DFT results

At the r2SCAN+rVV10 level, the reaction Ru(tmm)(CO)3 → C7H5O3Ru* + H* (by C-H scission; Ru(tmm)(CO)3 = tricarbonyl(trimethylenemethane)ruthenium) at a full inhibitor layer of (dimethylamino)trimethylsilane (bound by SiMe3(NMe2) → SiC5H14N* + ½ H2; 1.9 per nm²) on bare Ru(0001) (1.57 nm² cell) (remark: the inhibitors move aside, over an unknown barrier) shows a Bader net atomic charge of the reacting Ru at the saddle point of 0.11 e, a Bader net atomic charge of the reacting C at the saddle point of -0.38 e and a Bader net atomic charge of the reacting H at the saddle point of -0.04 e.